First-principles data

- Ca2Rh2In7Sn (space group Cm), two widely spaced dopants: r2SCAN meta-GGA shortest Sn–Sn distance 4.924 Å
- SnPt11Al4 (space group Pm), close dopant pair: r2SCAN meta-GGA shortest Sn–Sn distance 3.091 Å
- Y6Pd3In22Sn2 (space group P1), close dopant pair: r2SCAN meta-GGA shortest Sn–Sn distance 3.366 Å
- Zr7SnNb2C4N6 (space group P1), close dopant pair: DFT (PBEsol) shortest Sn–Sn distance 3.221 Å
- La7Pt28Al19Sn2 (space group P-1), intermediate defect pair: r2SCAN meta-GGA shortest Sn–Sn distance 4.257 Å